{"formula": "N-substituted SiGe (F-43m, 3.12% N occupancy on the Si site, 7.3×10²⁰ cm⁻³)", "case": "chemically ordered alloy, periodic neutral impurities, r2SCAN lattice of the undoped host, spin-orbit coupling neglected", "xc": "r²SCAN", "remark": "not checked against measurements", "L-valley offset from the conduction band edge in the undoped material [eV]": 0.421}
{"formula": "pristine free-standing hexagonal SiO2 bilayer with one Kr atom on it", "xc": "rev-vdW-DF2 on r2SCAN+rVV10 geometries", "remark": "r2SCAN+rVV10 missed its lab check on the few such cases measured", "physisorption energy (negative if bound) [eV]": -0.122, "intrapore well energy relative to the isolated guest [eV]": 0.338}
{"formula": "InGaZnO4 (indium gallium zinc oxide)", "sg": "#10", "case": "vacancy–Sn complex (V(Zn)–Sn(Ga)), cations ordered, energetically most favourable configuration at each charge", "xc": "DD-r2SCAN", "remark": "not checked against measurements", "algebraically smallest eigenvalue of Pij, the elastic dipole tensor, in the -1 charge state with EF at the valence-band edge (positive if the crystal expands) [eV]": 4.6, "intermediate principal double-force moment of the defect (elastic dipole, positive = expansive), charge -1, Fermi level at the top of the valence band [eV]": 10.0, "largest eigenvalue of the defect force-dipole tensor at charge -1, with the Fermi level at the valence band edge (positive when the defect expands the lattice) [eV]": 10.6}
{"formula": "isolated neutral K–Pb diatomic system", "case": "lowest electronic state found, unrestricted calculation", "xc": "scalar-relativistic r2SCAN", "total spin squared ⟨S²⟩ at an interatomic distance of 1.3 Å": 0.76, "total spin squared ⟨S²⟩ at an interatomic distance of 1.4 Å": 0.76, "total spin squared ⟨S²⟩ at an interatomic distance of 1.5 Å": 0.76, "total spin squared ⟨S²⟩ at an interatomic distance of 1.6 Å": 0.76, "total spin squared ⟨S²⟩ at an interatomic distance of 1.8 Å": 0.75, "total spin squared ⟨S²⟩ at an interatomic distance of 2 Å": 0.75}
{"formula": "amorphous In-Ga-Zn oxide (In:Ga:Zn = 2:1:1)", "case": "In atom (with a share of the trapped electrons; neighbours O at 2.12, 2.20, 2.27, 2.31 and 2.48 Å; nearest metal In at 2.91 Å; 4.33 Å from the defect) at interstitial H (charge -1; as a hydroxyl; nearest metals Zn at 2.1 Å, Zn at 2.3 Å, Ga at 2.3 Å, In at 2.7 Å and In at 3.0 Å)", "xc": "r2SCAN ΔSCF", "remark": "not checked against measurements; a learned potential made the glass; it may ionize in a larger cell; metals trap two of the electrons, and in HSE06 such forms are almost never as stable as charge +1; without the cell's charged background, about 0.2 eV higher per unit of positive charge", "In 3d core-level shift (CLS) from the mean In binding energy in the pristine film [eV]": -0.96}
{"formula": "reaction Ti(CH3)2(Cp)* → Ti(CH3)2* + (Cp)* on Si-terminated C54-TiSi2(111)", "xc": "optB88-vdW//rev-vdW-DF2", "remark": "this method puts whole depositions too far uphill; the surface itself rearranges", "reaction energy relative to isolated adsorbed species, without coadsorbate interactions [eV]": 0.35}
{"formula": "layered hexagonal (held flat) Al0.67Sc0.33N with La on 8.33% of the cation sites", "case": "clamped to the wurtzite phase's (0001) plane at 0% biaxial strain, one quasi-random Al28Sc16La4N48 cell", "xc": "LDA", "remark": "not checked against measurements", "lattice constant a [Å]": 3.308, "cell length c [Å]": 4.573}
{"formula": "O/Cu(100) with 23.7 O atoms nm⁻² adsorbed on the originally clean surface", "case": "reaction H2O(g) → O(surface) + H2(g), periodic surface cell, 1.01 nm² in area", "xc": "rev-vdW-DF2//r2SCAN+rVV10", "remark": "r2SCAN+rVV10 missed its lab check; a rebuilt layer, which a real surface needn't reach; its electronic state is in doubt; r2SCAN+rVV10's magnetism here may be an artefact", "average ΔE of reaction over the coverage range from zero to the present coverage [eV]": 1.03}
{"formula": "clean TiN(100)", "case": "reaction [C4H9O3P]H* + MoO2Cl2 → [C4H9O3P]MoO2Cl* + HCl at a full inhibitor layer of butylphosphonic acid (bound by BuPO3H2 → PC4H10O3* + ½ H2; 5.6 per nm²), less one molecule per cell,, 1.78 nm² periodic slab, gas held at 10 Pa", "xc": "transition-state theory on rev-vdW-DF2//r2SCAN+rVV10", "remark": "not checked against measurements; from a constrained structure, not a true saddle; the adsorbed precursor is ionized, so this holds only at about one per cell; the top may be a constrained point on the way into the layer; with estimated vibrations", "Arrhenius parameter Ea for the rate constant from the adsorbed state at 400 °C [eV]": 0.79, "base-10 logarithm of the unimolecular rate constant from the adsorbed state in s⁻¹ at 400 °C": 5.0}
{"formula": "quartz (silicon dioxide)", "sg": "#154", "case": "vacancy–Ge complex (V(Si)–Ge(Si)), charge state 0", "xc": "r²SCAN", "remark": "such values missed their lab check", "defect-induced change in the 1s binding energy of one oxygen atom 1.0 Å from the center of the defect (initial-state model, relative to the perfect crystal) [eV]": 0.15, "defect-induced change in the 1s binding energy of one oxygen atom 1.7 Å from the center of the defect (initial-state model, relative to the perfect crystal) [eV]": 3.73, "initial-state O 1s core-level binding-energy shift relative to the perfect crystal (single atom 2.1 Å from the defect center, lower value of the 2 inequivalent sites at that distance) [eV]": 1.50, "O 1s BE(defective) − BE(pristine), initial state only, single atom, higher-valued of 2 kinds of site at 2.1 Å from the defect centre [eV]": 1.63, "defect-induced change in the 1s binding energy of one oxygen atom 2.9 Å from the center of the defect (initial-state model, relative to the perfect crystal) [eV]": 0.22, "defect-induced change in the 1s binding energy of one oxygen atom 3.0 Å from the center of the defect (initial-state model, relative to the perfect crystal) [eV]": 0.03}
{"formula": "α-beryllia", "case": "H interstitial, +1 charge state, 1 × 10²⁰ defects per cm³, excluding phonon scattering by free carriers", "xc": "r2SCAN + T-matrix and Boltzmann transport", "remark": "this method missed its lab check on dopants that give free carriers; the defect's scattering is probably a little low; rough, as an atom is too loosely held to be harmonic", "average rate of phonon scattering by defects at 3 THz [ns⁻¹]": 24, "average rate of phonon scattering by defects at 4 THz [ns⁻¹]": 380, "average rate of phonon scattering by defects at 6 THz [ns⁻¹]": 90, "average rate of phonon scattering by defects at 8 THz [ns⁻¹]": 47, "average rate of phonon scattering by defects at 12 THz [ns⁻¹]": 83, "average rate of phonon scattering by defects at 16 THz [ns⁻¹]": 140}
{"formula": "bcc Fe Σ19[1-10](116) STGB", "xc": "PBEsol", "remark": "the same calculation in r2SCAN missed its lab check", "EGB [J/m^2]": 1.767}
{"formula": "perovskite SrTiO3 with 1 Ba for Sr in 4 formula units", "case": "(001) film at -2% biaxial strain, space group Cmm2, pseudocubic axes a ≤ b, single domain at 0 K and fixed strain", "xc": "PBEsol", "remark": "the same calculation in r2SCAN+rVV10 missed its lab check; for one orientation of the dopants; the cell is polar, so this may be a frozen ferroelectric's response; r2SCAN+rVV10 missed a lab check of how strain shifts anatase's soft mode; omits the quantum motion that keeps real SrTiO3 non-polar", "field-induced polarization perpendicular to the film at 1 MV/cm, for the softer field polarity [μC/cm²]": 4.53, "stored energy density at an out-of-plane field of 1 MV/cm in the softer direction [J/cm³]": 2.32}
{"formula": "MoSi2 (moly disilicide)", "sg": "#139", "case": "C11b lattice, tensile axis [100], 8 GPa isotropic pressure maintained, all other σij relaxed, σ and ε taken from the pressurized state", "xc": "r²SCAN", "deformation enthalpy at 1% elongation [meV atom⁻¹]": 1.6, "deformation enthalpy at 2.5% elongation [meV atom⁻¹]": 10.0, "deformation enthalpy at 5% elongation [meV atom⁻¹]": 38.6, "deformation enthalpy at 7.5% elongation [meV atom⁻¹]": 83.2, "deformation enthalpy at 10% elongation [meV atom⁻¹]": 141.5, "deformation enthalpy at 12.5% elongation [meV atom⁻¹]": 211.2}
{"formula": "HfZrO4 (hafnium zirconate)", "sg": "#7", "case": "W–F complex (W(Hf)–F(O)), ordered alloy, lowest-energy configuration for each charge state", "xc": "r²SCAN", "remark": "not checked against measurements", "(0/-1) acceptor level above the valence band [eV]": 3.87, "pressure derivative of the (0/-1) level position above the valence-band maximum [meV/GPa]": 11, "pressure derivative of the (0/-1) level depth below the conduction-band minimum [meV/GPa]": 2}
{"formula": "AlN (aluminium nitride)", "case": "Y incorporated on the Al sublattice, neutral, defect concentration 1 × 10²⁰ cm⁻³", "xc": "HSE06 (partly with r2SCAN force constants) + T-matrix and Boltzmann transport", "remark": "the same calculation in r2SCAN missed its lab check", "avg. phonon-defect scattering rate (ΔIFC only, f = 2 THz) [ns⁻¹]": 0.79, "avg. phonon-defect scattering rate (ΔIFC only, f = 3 THz) [ns⁻¹]": 5.2, "avg. phonon-defect scattering rate (ΔIFC only, f = 4 THz) [ns⁻¹]": 27, "avg. phonon-defect scattering rate (ΔIFC only, f = 6 THz) [ns⁻¹]": 200, "avg. phonon-defect scattering rate (ΔIFC only, f = 8 THz) [ns⁻¹]": 86, "avg. phonon-defect scattering rate (ΔIFC only, f = 12 THz) [ns⁻¹]": 27}